Crystal  Space group  Functional  Sc magnetic moment [Bohr magnetons]  Co magnetic moment [Bohr magnetons]
Sc$_2$CoAl$_3$  P6$_3$/mmc  DFT-r2SCAN  0.22  -0.61